Computed values

Task: estimate the transition-state theory on rev-vdW-DF2//r2SCAN+rVV10 result for the reaction O-Ni(C5H5)* + NH3 → O-Ni(NH2)* + CpH (co-reactant's ligand exchange; following O-H* + NiCp2 → O-Ni(C5H5)* + CpH; the grafted Ni is bonded to one O of the surface) on α-cristobalite SiO2(101) with 4.9 single silanols per nm² (1.63 nm² cell) (remark: r2SCAN+rVV10 missed its lab check on barriers; the products lie above the transition state).
Answer: common logarithm of the barrier-crossing frequency per free site, in s⁻¹, from the gas at 1 Torr and 100 °C -14.6, common logarithm of the barrier-crossing frequency per free site, in s⁻¹, from the gas at 1 Torr and 200 °C -11.1, common logarithm of the barrier-crossing frequency per free site, in s⁻¹, from the gas at 1 Torr and 300 °C -8.8, common logarithm of the barrier-crossing frequency per free site, in s⁻¹, from the gas at 1 Torr and 400 °C -7.2, lg(k/s⁻¹), adsorbed state → TS, at 100 °C -14.4 and lg(k/s⁻¹), adsorbed state → TS, at 200 °C -8.7